PBEsol run on rubidium tellurate (I4/mmm) finished: hole eff. mass (directional harmonic avg.) = 2.274 m0, Hill-averaged shear modulus G_H = 35.60 GPa, E_Hill = 88.89 GPa, C11 = 181.4 GPa, C12 = 26.86 GPa
LDA run on CsLiSe (P4/nmm) finished: hole eff. mass (directional harmonic avg.) = 0.861 m0, Hill-averaged shear modulus G_H = 14.76 GPa, E_Hill = 37.01 GPa, C11 = 47.88 GPa, C12 = 10.78 GPa
LDA run on AlB2AsPSb (Cm) finished: hole eff. mass (directional harmonic avg.) = 0.281 m0
optB88-vdW run on ZnCdAl2Cl8 (P1) (remark: doubtful) finished: hole eff. mass (directional harmonic avg.) = 2.935 m0
TASK run on Bi2InO4F (C2/m) finished: hole eff. mass (directional harmonic avg.) = 1.475 m0
r2SCAN run on Pb2CdSTe2 (P-3m1) finished: hole eff. mass (directional harmonic avg.) = 0.624 m0
r2SCAN+D3(BJ) run on BiTeS2 (C2) finished: hole eff. mass (directional harmonic avg.) = 0.584 m0, Hill-averaged shear modulus G_H = 8.39 GPa, E_Hill = 22.08 GPa, polycrystalline Poisson's ratio ν (Hill average) = 0.315
mBJ run on Mg5Se3Te2 (Imm2) finished: hole eff. mass (directional harmonic avg.) = 0.746 m0
r2SCAN run on Ca2CdZnTe2Se2 (Pmm2) (remark: doubtful) finished: hole eff. mass (directional harmonic avg.) = 1.379 m0
WC run on Sc2InYN4 (R-3m) finished: hole eff. mass (directional harmonic avg.) = 0.399 m0
vdW-DF3-opt2 run on Ba2ZrGeO6 (P4/mmm) (remark: doubtful) finished: hole eff. mass (directional harmonic avg.) = 1.206 m0
r2SCAN run on Sr2Ca2Cd2As2SbP (Cm) finished: hole eff. mass (directional harmonic avg.) = 0.281 m0, maximum zone-centre phonon frequency ω_max of the modelled cell = 241.9 cm⁻¹, mixing energy relative to SrCaCdAsSb and SrCaCdAsP in the Cmc21 structure = 14.43 meV per atom
r2SCAN+rVV10 run on SrAl2O4 (P21/m) (remark: doubtful) finished: hole eff. mass (directional harmonic avg.) = 1.051 m0
r2SCAN run on Mg3Cd3Se2Te4 (P3m1) finished: hole eff. mass (directional harmonic avg.) = 0.368 m0
PBEsol run on Tl2Ga2S2TeSe (Pm) (remark: doubtful: the gap is so narrow that the bands may be inverted) finished: hole eff. mass (directional harmonic avg.) = 0.506 m0
r2SCAN run on Na2MgZrTe4 (P2/m) finished: hole eff. mass (directional harmonic avg.) = 0.331 m0